Calculated properties

At the PBEsol, Reuss's bound at 300 K level, ZrMoC2 (P63/mmc) shows a PBEsol Reuss bulk modulus KR at 300 K of 294 GPa.
According to PBEsol, Reuss's bound at 300 K, BaB2C5 (C2) has a PBEsol Reuss bulk modulus KR at 300 K of 97.6 GPa.
At the PBEsol, Reuss's bound at 300 K level, orthorhombic AlThGeSi (Cmcm) shows a PBEsol Reuss bulk modulus KR at 300 K of 92 GPa.
According to PBEsol, Reuss's bound at 300 K, CsAgTeBr (P4/nmm) has a PBEsol Reuss bulk modulus KR at 300 K of 17.5 GPa.
At the PBEsol, Reuss's bound at 300 K level, MoAl5 (P6322) shows a PBEsol Reuss bulk modulus KR at 300 K of 120.9 GPa.
At the PBEsol, Reuss's bound at 300 K level, orthorhombic CuSi₄P₃ (Pmm2) shows a PBEsol Reuss bulk modulus KR at 300 K of 97.9 GPa.
According to PBEsol, Reuss's bound at 300 K, tetragonal LiGe (I4₁/a) has a PBEsol Reuss bulk modulus KR at 300 K of 39.9 GPa.
At the PBEsol, Reuss's bound at 300 K level, orthorhombic Al₂BaSi₂ (Pnma) shows a PBEsol Reuss bulk modulus KR at 300 K of 58.7 GPa.